compound & case & method & remark & specific resistance of one spin channel alone (spin up) [fΩ m²] & specific resistance of one spin channel alone (spin down) [fΩ m²] \\
\hline
Co at the Σ11 (113)[1$\bar{1}$0] symmetric tilt grain boundary in fcc Rh & substitutional (Rh replaced), solute loading 8.35 atoms per nm² & LDA + Landauer transport & the same calculation in r2SCAN missed its lab check on pure metals' clean boundaries; what a magnetic solute adds depends strongly on the functional; may not be converged & 0.641 & 0.677 \\
manganese replacing ruthenium at a Σ5 (310)[001] symmetrical tilt boundary in CsCl-structured RuAl & boundary loaded with 1.18 solute atoms per nm² & PBEsol + Landauer transport & the same calculation in r2SCAN missed its lab check on pure metals' clean boundaries; what a magnetic solute adds depends strongly on the functional; may not be converged & 4.25 & 4.21 \\